Simulation summary

With DFT-HSE06, we obtain for Eu₂OsH₆ [Fm-3m] a theoretical electronic band gap of 2.1 eV.